Calculated properties

PBE0 predicts that Cu2GaAlO4 [#164] (-1% strain applied along the [11-20] axis) has a calculated minimum direct energy gap of 4.601 eV.